First-principles data

## WAl3 (space group P4/mmm, #123)
OFR2 results
volume per atom: 15.4 Å^3/atom

## IrGaS (space group Pmn21, #31)
DFT-r2SCAN results
volume per atom: 16.3 Å^3/atom

## Sc2HfAu (space group P4/mmm)
DFT (LDA) results
volume per atom: 19.6 Å^3/atom

## KAgF2 (space group R-3m)
vdW-DF2 results
volume per atom: 22.5 Å^3/atom